Computed values

At the DFT-r2SCAN level, the Ba-Cu pair (Ba_Hf–Cu_i) in monoclinic HfO2 (q = -1) (remark: such values missed their lab check) shows an O 1s XPS binding energy shift from the pristine host (initial-state approximation, one atom 5.7 Å away from the defect center) of -0.50 eV.